First-principles data

At the r²SCAN level, interstitial O near the interface of amorphous HfO2 on amorphous In2O3 (1.4 Å into the amorphous In2O3 from interface 1, bonded to 2 In + 1 O at charge +2, bonded to 4 In at charge -2) (remark: one site in one model; shallow levels aren't counted; includes a wider rearrangement of the stack; the defect moves or rebonds away from this site; its depth differs with its charge) shows a stable charge state q at E_F = E_V (amorphous In₂O₃) of 2 e and a stable charge state at the CBM of amorphous In₂O₃ of -2 e.